Simulation summary

Formula, Space group, Theory, Volume per atom [A^3/atom]
K2NaVSe4, "Fddd, orthorhombic", r2SCAN+rVV10, 30.3